Calculated properties

At the PET-OMAD-S (machine-learned potential) level, Au4Hf (I4/m) shows a bulk modulus B of 161 GPa. According to DFT-LDA, SiGe3 (P3m1) (+1.5% biaxial strain in the (0001) plane) has a mean atomic volume of 21.7 A^3/atom.